First-principles data

Bi3Se4 (R-3m) by RPBE (remark: on (0001)) -> double layer's capacitance in RPBE 12.5 μF/cm², potential of zero charge in RPBE -0.36 V
In5Bi2Te (Cm) by RPBE (remark: on (20−1)) -> double layer's capacitance in RPBE 16.9 μF/cm², potential of zero charge in RPBE -0.95 V
CuSnAsTe (R3m) by RPBE (remark: on (0001)) -> double layer's capacitance in RPBE 13.5 μF/cm², potential of zero charge in RPBE -0.50 V
CuAu (Imma) by RPBE (remark: on (1 1 10)) -> double layer's capacitance in RPBE 14.8 μF/cm², potential of zero charge in RPBE 0.05 V
Pd16B3 (C2/c) by RPBE (remark: on (310)) -> double layer's capacitance in RPBE 17.0 μF/cm², potential of zero charge in RPBE -0.06 V
Pd6Au5Bi (Immm) by RPBE (remark: on (123)) -> double layer's capacitance in RPBE 14.7 μF/cm², potential of zero charge in RPBE 0.12 V
PtAg2S (Cmcm) by RPBE (remark: on (110)) -> double layer's capacitance in RPBE 13.1 μF/cm², potential of zero charge in RPBE -0.69 V
Pd5B2 (C2/c) by RPBE (remark: on (100)) -> double layer's capacitance in RPBE 17.7 μF/cm², potential of zero charge in RPBE -0.20 V